* vacuum-separated Hf0.5Zr0.5O2 (110) slab containing 8 cation layers and constructed from the monoclinic structure (space group P21/c), Hf/Zr/Hf/Zr plane sequence, 1 substitutional NH on O sites per side per 38 Å² cell: LDA on r²SCAN+rVV10 geometries (remark: not checked against measurements) surface energy σ (mean of both faces, relative to the crystal and free NH3 and H2O at 0 K) 2.1 J/m², E_form referenced to monoclinic P21/c bulk and free molecular NH3 and H2O at 0 K 622.2 meV per cation, bulk energy of the parent phase with respect to monoclinic P21/c bulk 0.3 meV per cation, energy per O-to-NH exchange on the clean film by reaction with NH3 and loss of H2O (products minus reactants) 1.068 eV
* vacuum-separated HfO2 (111) slab containing 2 cation layers and constructed from the monoclinic structure (space group P21/c), 49 Å² surface cell, 4 H2O added to each of the top and bottom faces: LDA on r²SCAN+rVV10 geometries (remark: the same calculation in r2SCAN+rVV10 missed its lab check) surface energy σ (mean of both faces, relative to the crystal and free H2O at 0 K) -0.5 J/m², average adsorption energy E_ads per H2O molecule, referenced to the clean slab (negative if favourable) -1.636 eV
* freestanding (10-10)-oriented film of wurtzite GaN (P63mc, 6 cation layers thick), pristine surfaces, ε_biaxial = +2%: r²SCAN+rVV10 (remark: not checked against measurements) surface energy σ (mean of both faces, relative to the equally strained crystal) 1.9 J/m², energy relative to the bulk wurtzite (P63mc) phase without strain 372.5 meV per cation, energy of the equally strained crystal that it was cut from relative to the bulk wurtzite (P63mc) phase without strain 24.2 meV per cation, absolute value of the vacuum-level discontinuity across the film 0.01 eV
* freestanding rutile-type TiO2 (P42/mnm) nanosheet with (001) faces and a thickness of 10 cation layers, 2×2 cell, with 2 × (O replaced by 2 F) on each face per 84 Å² cell: r²SCAN on r²SCAN+rVV10 geometries (remark: not checked against measurements) surface energy σ (mean of both faces, relative to the crystal and free HF and H2O at 0 K) 0.6 J/m², reaction energy relative to the bare film per O replaced by 2 F, consuming HF and releasing H2O (negative if favorable) -2.280 eV, absolute value of the vacuum-level discontinuity across the film 0.01 eV